Simulation summary

r2SCAN meta-GGA gives a complex of a substitutional Y impurity at the Al site and a substitutional Y impurity at the Al site (YAl–YAl) in wurtzite AlN an energy of the lowest-lying structure found with net charge 0 and pair distance 4.37 Å, referenced to the closest pair of -0.18 eV.
r2SCAN+rVV10 gives the (10-11) surface plane of SrGa2Sb2 in R-3m, no. 166 (terminated by Ga over Sb) an azimuthally averaged tensile surface stress of 1.2 N/m.
r2SCAN meta-GGA predicts that the (010) surface plane of ordered Mg0.25Zn0.75S in Pm, no. 6 (terminated by Zn2S2 over MgZnS2, from the bulk band edges) has an electron affinity χ of 3.65 eV.
r2SCAN+rVV10 predicts that the (110) surface plane of Ba3InSe4Cl in I4/mcm, no. 140 (terminated by half a plane of Ba2Cl2 over 2 Se) has an azimuthally averaged tensile surface stress of 0.2 N/m.